Calculated properties

Calculations on NaInGeSe4 (I-4, no. 82) with DD-r2SCANH with spin-orbit coupling yield a computed VBM–CBM gap of 3.06 eV. With HSE06 hybrid DFT, we obtain for BeB2S4 (I-42m, no. 121) a computed VBM–CBM gap of 2.67 eV. Calculations on MoO3 (C2, no. 5) with r2SCAN+U yield a computed VBM–CBM gap of 2.11 eV. As measured, MoO3 (α, orthorhombic, Pnma) has an optical gap of 3.1 eV (powder, 298 K, approximate, UV-Vis diffuse reflectance). With r2SCAN meta-GGA, we obtain for kesterite Cu2MgSnSe4 a computed VBM–CBM gap of 0.27 eV. With HSE06 hybrid DFT, we obtain for Cs2TlSb3As4 (P212121, no. 19) a computed VBM–CBM gap of 1.17 eV. With HSE06+D3, we obtain for BHF2 (Cmcm, no. 63) a computed VBM–CBM gap of 8.92 eV. Calculations on Pb6ZrTe8 (Fm-3m, no. 225) with HSE06 hybrid DFT yield a computed VBM–CBM gap of 1.44 eV. Calculations on In4Se3 (Pnnm) with HSE06 hybrid DFT yield a computed VBM–CBM gap of 0.69 eV. In the lab, it shows a band gap of 0.64 eV (orthorhombic, direct). Calculations on Ag3SnGe3SiP6 (Cm, no. 8) with HSE06 hybrid DFT yield a computed VBM–CBM gap of 0.62 eV. With HSE06 hybrid DFT, we obtain for HfTa2ON4 (Cmcm, no. 63) a computed VBM–CBM gap of 2.72 eV. With DD-r2SCANH with spin-orbit coupling, we obtain for KGaO2 (Pna21, no. 33) a computed VBM–CBM gap of 6.78 eV. With DFT (PBEsol), we obtain for HfTiMoC3 (R-3m, no. 166) a computed VBM–CBM gap of 0.00 eV. Calculations on AgVS2 (P63/mmc, no. 194) with HSE06 hybrid DFT yield a computed VBM–CBM gap of 0.20 eV. With HSE06 hybrid DFT, we obtain for K4In4Ge19 (P-43n, no. 218) a computed VBM–CBM gap of 0.58 eV. With HSE06 hybrid DFT, we obtain for AcRh3O6 (C2/m, no. 12) a computed VBM–CBM gap of 3.35 eV. Calculations on CaB2O4-I with HSE06 hybrid DFT yield a computed VBM–CBM gap of 7.23 eV. With r2SCAN meta-GGA, we obtain for NaTa3Ir3CuSnGeSb2 (R3m, no. 160) a computed VBM–CBM gap of 0.79 eV. With HSE06 hybrid DFT, we obtain for BaPbBiAsF4 (P3m1, no. 156) a computed VBM–CBM gap of 1.27 eV. Calculations on InAsS3 (Cmc21, no. 36) with DD-r2SCANH with spin-orbit coupling yield a computed VBM–CBM gap of 1.58 eV. Calculations on Zn3BeSe4 (P-43m, no. 215) with B3LYP yield a computed VBM–CBM gap of 2.98 eV. With HSE06 hybrid DFT, we obtain for Li2BaY2Sc2Te6 (R-3m) a computed VBM–CBM gap of 0.00 eV. Calculations on MoRe3CN (P3m1, no. 156) with r2SCAN meta-GGA yield a computed VBM–CBM gap of 0.00 eV. With r2SCAN+U, we obtain for KMoO2 (R-3m, no. 166) a computed VBM–CBM gap of 3.44 eV. With r2SCAN meta-GGA, we obtain for ordered K0.5Li0.5C6 (P6/mmm, no. 191) a computed VBM–CBM gap of 0.00 eV.